First-principles data

| crystal | system | theory | remark | result |
|---|---|---|---|---|
| the reaction Ni(tmeda)Cl2* + AlI3* → Ni(tmeda)Cl* + AlClI3* on Al/Ni-terminated NiAl(110) | tmeda: tetramethylethylenediamine | rev-vdW-DF2 | the saddle is mainly another motion than the bond's breaking; further bonds break past the saddle | length of the breaking Ni-Cl bond in the transition state 2.41 angstrom; transition-state Cl–Al distance for the bond being formed 3.50 angstrom; absolute value of the transition-state imaginary frequency, frozen slab 6 cm⁻¹; net Bader charge of the adsorbate at the transition state -0.73 e; E_ZPE(TS) − E_ZPE(IS) -0.01 eV |
| amorphous SiO2 with 4.1 OH per nm² | 2,2,6,6-tetramethyl-3,5-heptanedione (enol) adsorbed, 1.45 nm² cell, gas at 10 Pa | transition-state theory on r2SCAN+rVV10 | not checked against measurements; one patch of a glass that a learned potential made; the slab has a lower form | base-10 logarithm of the equilibrium fractional coverage of the intact adsorbate at 250 °C, without reactions -3.3 |